Simulation summary

Crystal & Symmetry & Case & Theory & Result \\
\hline
rhombohedral Li$_{2}$ZrMoO$_{6}$ & R3 & - & DFT (PBE) & calculated largest energy gap near the Fermi level 2.689 eV; calculated energy gap between occupied and unoccupied states 2.689 eV \\
WMoSSe3 & P3m1 & neutral W vacancy, 24-atom cell & PBE+D3(BJ) & average displacement of first-nearest-neighbor atoms away from the defect site -0.015 Å; largest displacement magnitude among host-lattice atoms 0.117 Å \\